DFT-r2SCAN gives the mercury cadmium fluoride HgCd$_2$F$_6$ [#136] a Hg 5d orbital occupancy per atom of 9.9, a Hg 5d-band center vs. VBM (occupied states) of -3.55 eV, a Cd 4d orbital occupancy per atom of 9.9, a Cd 4d-band center vs. VBM (occupied states) of -5.18 eV, a F 2p orbital occupancy per atom of 5.8 and a F 2p-band center vs. VBM (occupied states) of -2.30 eV.

r2SCAN+U+rVV10 predicts that CuCdCl4·4H2O [P-1] has a H 1s orbital occupancy per atom of 0.4, a H 1s-band center vs. VBM (occupied states) of -7.18 eV, a Cl 3p orbital occupancy per atom of 5.6 and a Cl 3p-band center vs. VBM (occupied states) of -1.44 eV.

DFT-r2SCAN predicts that the lithium gallium tungsten oxide LiGaW$_2$O$_8$ [#13] has an O 2p orbital occupancy per atom of 4.8 and an O 2p-band center vs. VBM (occupied states) of -2.33 eV.

DFT-r2SCAN gives intermetallic MnCuAl$_2$ [#123] a Mn 3d orbital occupancy per atom of 5.9, a band center ε_3d − E$_F$ of occupied Mn states of -2.50 eV, a Cu 3d orbital occupancy per atom of 9.7, a band center ε_3d − E$_F$ of occupied Cu states of -3.85 eV, an Al 3p orbital occupancy per atom of 2.5 and a band center ε_3p − E$_F$ of occupied Al states of -4.10 eV.

DFT-r2SCAN predicts that the yttrium chromium germanide YCr$_6$Ge$_6$ [#38] has an Y 4d orbital occupancy per atom of 2.3, a band center ε_4d − E$_F$ of occupied Y states of -3.18 eV, a Cr 3d orbital occupancy per atom of 5.1, a band center ε_3d − E$_F$ of occupied Cr states of -2.38 eV, a Ge 4s orbital occupancy per atom of 1.4 and a band center ε_4s − E$_F$ of occupied Ge states of -9.07 eV.

DFT-r2SCAN gives intermetallic Hf$_2$NbZn$_6$ [#191] a Hf 5d orbital occupancy per atom of 3.7, a band center ε_5d − E$_F$ of occupied Hf states of -2.04 eV, a Nb 4d orbital occupancy per atom of 4.9, a band center ε_4d − E$_F$ of occupied Nb states of -1.79 eV, a Zn 3d orbital occupancy per atom of 9.9 and a band center ε_3d − E$_F$ of occupied Zn states of -7.31 eV.

DFT-r2SCAN predicts that intermetallic Sc$_6$Pt$_5$Ag [#71] has a Sc 3d orbital occupancy per atom of 1.8, a band center ε_3d − E$_F$ of occupied Sc states of -2.87 eV, a Pt 5d orbital occupancy per atom of 9.0, a band center ε_5d − E$_F$ of occupied Pt states of -3.81 eV, an Ag 4d orbital occupancy per atom of 9.7 and a band center ε_4d − E$_F$ of occupied Ag states of -5.62 eV.

r2SCAN+rVV10 predicts that intermetallic LaMg$_2$Bi$_3$ [#26] has a La 5d orbital occupancy per atom of 2.1, a La 4f orbital occupancy per atom of 0.2, a band center ε_4f − E$_F$ of occupied La states of -1.49 eV, a Bi 6s orbital occupancy per atom of 1.8, a band center ε_6s − E$_F$ of occupied Bi states of -10.87 eV and a Bi 6p orbital occupancy per atom of 4.0.

r2SCAN+rVV10 gives the barium tin sulfide BaSn$_3$S$_6$ [#11] a Ba 5p orbital occupancy per atom of 6.0, a Ba 5p-band center vs. VBM (occupied states) of -12.53 eV, a Sn 5s orbital occupancy per atom of 1.4, a Sn 5s-band center vs. VBM (occupied states) of -7.05 eV, a Sn 5p orbital occupancy per atom of 1.9 and a S 3p orbital occupancy per atom of 4.7.

DFT-r2SCAN gives the hafnium titanium gold carbide HfTi$_2$AuC [#123] a Hf 5d orbital occupancy per atom of 3.1, a band center ε_5d − E$_F$ of occupied Hf states of -2.85 eV, a Ti 3d orbital occupancy per atom of 2.8, a band center ε_3d − E$_F$ of occupied Ti states of -2.12 eV, an Au 5d orbital occupancy per atom of 9.5 and a band center ε_5d − E$_F$ of occupied Au states of -5.09 eV.

r2SCAN+U predicts that the potassium thallium nickel fluoride K$_2$TlNiF$_6$ [#148] has a K 3p orbital occupancy per atom of 6.0, a K 3p-band center vs. VBM (occupied states) of -12.15 eV, a Tl 6s orbital occupancy per atom of 1.2, a Tl 6s-band center vs. VBM (occupied states) of -3.79 eV, a Tl 6p orbital occupancy per atom of 0.5 and a Tl 6p-band center vs. VBM (occupied states) of -4.45 eV.

DFT-r2SCAN gives intermetallic Y$_2$RuCu [#225] an Y 4d orbital occupancy per atom of 2.1, a band center ε_4d − E$_F$ of occupied Y states of -2.10 eV, a Ru 4d orbital occupancy per atom of 7.6, a band center ε_4d − E$_F$ of occupied Ru states of -1.73 eV, a Cu 3d orbital occupancy per atom of 9.7 and a band center ε_3d − E$_F$ of occupied Cu states of -3.26 eV.

DFT-r2SCAN predicts that rhombohedral lanthanum tungsten nitride has a N 2p orbital occupancy per atom of 4.0 and a N 2p-band center vs. VBM (occupied states) of -2.81 eV.

DFT-r2SCAN predicts that BaS4O13 [C2/c] has a Ba 5p orbital occupancy per atom of 6.0, a Ba 5p-band center vs. VBM (occupied states) of -9.82 eV, a S 3p orbital occupancy per atom of 1.3, a S 3p-band center vs. VBM (occupied states) of -6.11 eV, an O 2p orbital occupancy per atom of 4.7 and an O 2p-band center vs. VBM (occupied states) of -2.96 eV.

DFT-r2SCAN gives the palladium indium phosphide Pd$_7$InP$_2$ [#139] a P 3p orbital occupancy per atom of 3.5 and a band center ε_3p − E$_F$ of occupied P states of -5.43 eV.

DFT-r2SCAN gives Ti5Sn3S [P63/mcm] a Ti 3d orbital occupancy per atom of 3.0, a band center ε_3d − E$_F$ of occupied Ti states of -1.74 eV, a Sn 5s orbital occupancy per atom of 1.4, a band center ε_5s − E$_F$ of occupied Sn states of -8.11 eV, a Sn 5p orbital occupancy per atom of 3.1 and a band center ε_5p − E$_F$ of occupied Sn states of -3.02 eV.

DFT-r2SCAN predicts that Ti2Co2Ga [Immm] has a Ga 4p orbital occupancy per atom of 2.7 and a band center ε_4p − E$_F$ of occupied Ga states of -3.41 eV.

DFT-r2SCAN gives the sodium uranium tin sulfide Na$_3$USn$_2$S$_6$ [#12] a U 6d orbital occupancy per atom of 2.6, a U 5f orbital occupancy per atom of 2.8, a U 5f-band center vs. VBM (occupied states) of -1.21 eV, a Sn 5s orbital occupancy per atom of 1.9, a Sn 5s-band center vs. VBM (occupied states) of -5.03 eV and a Sn 5p orbital occupancy per atom of 1.6.

r2SCAN+U predicts that the lanthanum molybdenum oxide La$_3$MoO$_6$ [#148] has a La 5d orbital occupancy per atom of 1.2, a La 5d-band center vs. VBM (occupied states) of -3.44 eV, a La 4f orbital occupancy per atom of 0.2, a La 4f-band center vs. VBM (occupied states) of -2.59 eV, a Mo 4d orbital occupancy per atom of 4.0 and a Mo 4d-band center vs. VBM (occupied states) of -2.53 eV.

DFT-r2SCAN gives Cu7Ag [P-1] a Cu 3d orbital occupancy per atom of 9.8, a band center ε_3d − E$_F$ of occupied Cu states of -2.91 eV, an Ag 4d orbital occupancy per atom of 9.8 and a band center ε_4d − E$_F$ of occupied Ag states of -5.52 eV.

r2SCAN+U predicts that Ba2CoTaO6 [I4/mmm] has a Ba 5p orbital occupancy per atom of 5.9, a Ba 5p-band center vs. VBM (occupied states) of -10.20 eV, a Co 3d orbital occupancy per atom of 6.8, a Co 3d-band center vs. VBM (occupied states) of -4.74 eV, a Ta 5d orbital occupancy per atom of 2.4 and a Ta 5d-band center vs. VBM (occupied states) of -3.35 eV.

DFT-r2SCAN predicts that intermetallic TiNi$_{14}$Zn [#123] has a Ti 3d orbital occupancy per atom of 3.0, a band center ε_3d − E$_F$ of occupied Ti states of -2.80 eV, a Ni 3d orbital occupancy per atom of 8.8, a band center ε_3d − E$_F$ of occupied Ni states of -2.23 eV, a Zn 3d orbital occupancy per atom of 10 and a band center ε_3d − E$_F$ of occupied Zn states of -7.32 eV.

DFT-r2SCAN gives intermetallic Sc$_4$PdGa$_{12}$ [#229] a Sc 3d orbital occupancy per atom of 2.0, a band center ε_3d − E$_F$ of occupied Sc states of -2.24 eV, a Pd 4d orbital occupancy per atom of 9.2, a band center ε_4d − E$_F$ of occupied Pd states of -4.36 eV, a Ga 4s orbital occupancy per atom of 1.1 and a band center ε_4s − E$_F$ of occupied Ga states of -6.67 eV.

r2SCAN+rVV10 predicts that the cesium lead mercury chloride CsPbHgCl$_5$ [#15] has a Cs 5p orbital occupancy per atom of 6.0, a Cs 5p-band center vs. VBM (occupied states) of -6.63 eV, a Pb 6s orbital occupancy per atom of 2.0, a Pb 6s-band center vs. VBM (occupied states) of -5.99 eV, a Pb 6p orbital occupancy per atom of 1.2 and a Hg 5d orbital occupancy per atom of 10.

DFT-r2SCAN predicts that the potassium gallium titanium oxide KGaTi$_2$O$_6$ [#15] has a K 3p orbital occupancy per atom of 6.0, a K 3p-band center vs. VBM (occupied states) of -10.78 eV, a Ga 4s orbital occupancy per atom of 0.4, a Ga 4s-band center vs. VBM (occupied states) of -5.11 eV, a Ga 4p orbital occupancy per atom of 0.7 and a Ga 4p-band center vs. VBM (occupied states) of -2.92 eV.

DFT-r2SCAN predicts that the magnesium arsenide Mg$_4$As$_3$ [#220] has an As 4s orbital occupancy per atom of 1.8, a band center ε_4s − E$_F$ of occupied As states of -10.41 eV, an As 4p orbital occupancy per atom of 4.8 and a band center ε_4p − E$_F$ of occupied As states of -2.31 eV.

r2SCAN+rVV10 gives C$_4$H$_2$CsN$_3$O$_4$ [#14] a N 2p orbital occupancy per atom of 3.3, a N 2p-band center vs. VBM (occupied states) of -4.36 eV, a H 1s orbital occupancy per atom of 0.5 and a H 1s-band center vs. VBM (occupied states) of -8.46 eV.

r2SCAN+rVV10 predicts that RbLi2IBr2 [P21/m] has a Rb 4p orbital occupancy per atom of 6.0, a Rb 4p-band center vs. VBM (occupied states) of -9.34 eV, an I 5p orbital occupancy per atom of 5.7, an I 5p-band center vs. VBM (occupied states) of -1.02 eV, a Br 4p orbital occupancy per atom of 5.8 and a Br 4p-band center vs. VBM (occupied states) of -0.98 eV.

DFT-r2SCAN gives Y$_6$Sr$_7$SF$_{30}$ [#148] an Y 4d orbital occupancy per atom of 1.0, an Y 4d-band center vs. VBM (occupied states) of -4.66 eV, a S 3p orbital occupancy per atom of 4.9, a S 3p-band center vs. VBM (occupied states) of -0.09 eV, a F 2p orbital occupancy per atom of 5.7 and a F 2p-band center vs. VBM (occupied states) of -3.97 eV.

DFT-r2SCAN gives RhPt5Cu2 [Pbam] a Rh 4d orbital occupancy per atom of 8.3, a band center ε_4d − E$_F$ of occupied Rh states of -2.48 eV, a Pt 5d orbital occupancy per atom of 9.0, a band center ε_5d − E$_F$ of occupied Pt states of -3.49 eV, a Cu 3d orbital occupancy per atom of 9.7 and a band center ε_3d − E$_F$ of occupied Cu states of -2.40 eV.

DFT-r2SCAN predicts that intermetallic HoZn$_2$ [#74] has a Ho 5d orbital occupancy per atom of 2.7, a band center ε_5d − E$_F$ of occupied Ho states of -1.97 eV, a Zn 3d orbital occupancy per atom of 9.9 and a band center ε_3d − E$_F$ of occupied Zn states of -7.26 eV.

r2SCAN+rVV10 gives KLiUTe3 [Cmcm] a K 3p orbital occupancy per atom of 6.0, a K 3p-band center vs. VBM (occupied states) of -13.96 eV, a U 6d orbital occupancy per atom of 2.5, a U 5f orbital occupancy per atom of 2.9, a U 5f-band center vs. VBM (occupied states) of -0.63 eV and a Te 5s orbital occupancy per atom of 1.7.